Simulation summary

cubic Si5 Sn3 (P-43m), neutral Si monovacancy (next to 1 Si and 3 Sn), 32-site supercell, μ_Sn at the Sn-rich limit by PET-OMat-S (machine-learned potential) -> ΔEf 1.91 eV